Calculated properties

r2SCAN+rVV10 predicts that the reaction O-H* + O-Si(OH)3* → (O)2Si(OH)2* + H2O (condensation; following O-H* + SiCl4 → O-SiCl3* + HCl and then O-SiCl3* + H2O → O-SiCl2(OH)* + HCl and then O-SiCl2(OH)* + H2O → O-SiCl(OH)2* + HCl and then O-SiCl(OH)2* + H2O → O-Si(OH)3* + HCl; the grafted Si is bonded to one O of the surface) on amorphous SiO2 with 4.1 OH per nm² (1.45 nm² cell) (remark: one patch of a glass that a learned potential made) has a zero-point correction to the activation barrier of 0.02 eV and a zero-point correction to the reaction energy (to the separated products) of -0.12 eV.
LAK on r2SCAN geometries gives a Ga atom (bonded to 5 O; 2.54 Å from the defect) at an O vacancy (charge +2; the missing O was bonded to 2 In and 1 Ga; nearest metals Ga at 2.2 Å, In at 2.5 Å, Ga at 2.5 Å, In at 2.9 Å and In at 3.5 Å) in amorphous In-Ga-O with In:Ga = 1:2 (remark: such values missed their lab check; a learned potential made the glass) a quadrupole coupling C_Q of ⁷¹Ga of -21.0 MHz.
B2GP-PLYP-D3(BJ)//ωB97X-D3(BJ) predicts that the isolated-molecule reaction MoO2Cl2(thf) + e⁻ → [MoOCl2(thf)]⁺ + O + 2 e⁻ (thf: tetrahydrofuran) (remark: not checked against measurements) has a thermochemical threshold energy at 0 K of 12.95 eV.
r2SCAN + T-matrix and Boltzmann transport predicts that rhenium on the carbon site in 4H-SiC in P6_3mc (4H, C_k site, q=+1, 2 unpaired e⁻, Re displaced off the lattice site, without carrier scattering, Nd = 1×10²⁰ cm⁻³, 300 K, single-mode relaxation-time approximation) (remark: this method missed its lab check on dopants that give free carriers; the defect's scattering is probably a little low; leaves out scattering by the defect's spin or reorientation) has a phonon frequency (below which 50% of the heat is carried) of 2.6 THz and a phonon mean free path (below which 50% of the heat is carried) of 160 nm.
RPBE//rev-vdW-DF2 gives the reaction Sc(Me-amd)Cp2* → Sc(cyclo[CCHCHCHCH])(Me-amd)(Cp)* + H* on Al/Sc-terminated Al3Sc(111) precovered with 6.9 CH3 per nm² (2.03 nm² cell, Me-amd: N,N'-dimethylacetamidinate) (remark: the reactant is unbound in this method, so this means little) an activation barrier from the adsorbed reactant of 2.93 eV.
r2SCAN meta-GGA gives an O atom (bonded to 2 In and 2 Zn; 3.27 Å from the defect) at an O vacancy holding one H (charge +1; as H on metal; the missing O was bonded to 1 In and 3 Zn; nearest metals Zn at 2.0 Å, Zn at 2.2 Å, In at 2.6 Å, Zn at 2.7 Å and Zn at 3.2 Å) in amorphous In-Zn-O with In:Zn = 1:5 (remark: not checked against measurements; a learned potential made the glass; without the cell's charged background, about 0.2 eV higher per unit of positive charge; with the core hole its sign may differ) an initial-state O 1s binding-energy shift (relative to its element's mean in the defect-free film) of 0.06 eV and an initial-state O 1s binding-energy shift (relative to the same atom without the defect) of 0.29 eV.
r2SCAN meta-GGA predicts that a Zn atom (neighbours O at 1.99, 2.01 and 2.12 Å; H at 1.87 Å; nearest metal Zn at 2.64 Å; 1.87 Å from the defect) at an O vacancy with one H 2.1 Å away (charge -1; as H on metal; the missing O was bonded to 2 In and 2 Zn; the metals nearest to the vacant site are In at 1.4 Å, Zn at 2.2 Å, Zn at 2.6 Å, Zn at 2.7 Å and In at 2.7 Å) in amorphous In-Ga-Zn-O (In:Ga:Zn = 5:1:6) (remark: not checked against measurements; a learned potential made the glass; the structure isn't a minimum in HSE06; it may ionize in a larger cell; metals trap two of the electrons, and in HSE06 such forms are almost never as stable as charge +1; without the cell's charged background, about 0.2 eV higher per unit of positive charge; with the core hole its sign may differ) has an initial-state Zn 1s binding-energy shift (relative to its element's mean in the defect-free film) of 0.86 eV and an initial-state Zn 1s binding-energy shift (relative to the same atom without the defect) of 0.70 eV.
binary-encounter-Bethe (BEB) theory on G0W0 levels//ωB97X-D3(BJ) gives gaseous CH4 (name: methane) (remark: not checked against measurements) a total electron-impact ionization cross section at 200 eV of 2.70 Å², a total electron-impact ionization cross section at 500 eV of 1.56 Å² and a total electron-impact ionization cross section at 1000 eV of 0.944 Å².
r2SCAN+rVV10 predicts that the band of the symmetric Mo-Si stretch of SiH bonded to four Mo (one mode per cell) at the reacting site before the step SiH2* → SiH* + H* (earlier: SiH4 dissociates at its bond to H, then the fragment gives H to the face) on pristine Mo(110) slab (A_cell = 1.1 nm²) (remark: such values missed their lab check in r2SCAN+rVV10) has a harmonic wavenumber of 382 cm-1 and a harmonic wavenumber with D in place of H of 374 cm-1.
LAK on r2SCAN geometries gives an O atom (bonded to 3 Ga; 2.73 Å from the defect) at an O vacancy with one H 3.9 Å away (charge -1; as H on metal; the missing O was bonded to 2 Ga and 2 Zn; the metals nearest to the vacant site are Ga at 1.4 Å, Ga at 1.7 Å, Ga at 2.1 Å, Ga at 3.0 Å and Ga at 3.6 Å) in amorphous Ga-Zn oxide (Ga:Zn = 5:1) (remark: such values missed their lab check; a learned potential made the glass; metals trap two of the electrons) a quadrupole coupling C_Q of ¹⁷O of 5.67 MHz.
HSE06 hybrid DFT gives a threefold-coordinated Ge atom with one dangling bond and three O neighbours, near the interface between GeO2 and Ge(001) (3.7 Å into the amorphous GeO2 from interface 2, total charge 0, reaction: Ge• + H2O → Ge-OH + H) (remark: one path at one site in one model; the released atom ends up bonded, not free; not checked against measurements) a reverse barrier of 1.61 eV.
RPBE gives a single tungsten adatom on Cu(100) whose surface layer is a quarter Cr (remark: not checked against measurements; the adatom is metastable, as it's lower once it enters or rearranges the surface; functionals disagree on its spin; the added element's arrangement is assumed) a barrier for exchange with a surface atom of 0.583 eV.
HSE06 on r2SCAN geometries predicts that the O atom (of those within 4 Å) whose 1s level changes most at an O vacancy holding one H (charge -1; with two electrons trapped on metals) in In2O3 in the amorphous state (remark: such values missed their lab check; a learned potential made the glass; most sites may ionize in a larger cell; some sites aren't minima in HSE06; some sites include a lasting rearrangement of the glass; most sites are probably less stable than at charge +1) has a size of the quadrupole coupling C_Q of ¹⁷O (mean over 9 sites) of 3.52 MHz, a size of the quadrupole coupling C_Q of ¹⁷O (lowest of 9 sites) of 1.66 MHz, a size of the quadrupole coupling C_Q of ¹⁷O (highest of 9 sites) of 5.12 MHz, a scatter (1σ) of the size of the quadrupole coupling C_Q of ¹⁷O (over 9 sites) of 1.28 MHz, a size of the quadrupole coupling C_Q of ¹⁷O (mean over the 5 sites where it's bonded to 3 In) of 4.00 MHz and a size of the quadrupole coupling C_Q of ¹⁷O (mean over the 4 sites where it's bonded to 4 In) of 2.91 MHz.
r2SCAN+rVV10 on rev-vdW-DF2 geometries predicts that an ordered monolayer of the thiol C4H10S (R-SH → RS* + ½ H2, R = butyl) on pristine (110) facet of Nb (2-molecule cell, 5.21 molecules/nm²) (remark: this kind of calculation missed its lab check; such changes were mostly too negative) has a change in work function on coating of -2.48 eV.
TASK on r2SCAN+rVV10 geometries predicts that a wurtzite Al0.67Sc0.33N(0001) thin-film capacitor with its top and bottom Mo(110) electrodes shorted together (8 cation planes thick, ordered alloy with zigzag chains of the rarer cation, bcc Mo strained to fit the film, abrupt single-domain model, with 1/3 N removed for each outermost cation at its top interface, at the top electrode) (remark: the same calculation in r2SCAN+rVV10 missed its lab check; includes any change in the interface's bonding) has a change in the electron barrier on polarization switching (pointing away from the electrode minus toward it) of -0.22 eV.
rev-vdW-DF2 predicts that an ordered monolayer of the carboxylic acid C7HF5O2 (R-COOH → RCOO* + H*, R = pentafluorophenyl, H* on a surface anion) on bare wurtzite ZnO(10-10) (remark: not checked against measurements; a small difference, which magnifies errors) has a reaction energy per added molecule (on going from 2.39 to 2.98 per nm², negative if favourable) of -2.8 eV and a reaction energy per added molecule (on going from 2.98 to 3.98 per nm², negative if favourable) of -1.9 eV.